Computed values

When initially clean TiN(100) after adsorption of 8.4 Br atoms per nm² (surface unit cell of 0.71 nm²) is calculated with r2SCAN+rVV10, the electron work function is 5.78 eV and the change in work function from the unmodified surface is 2.98 eV.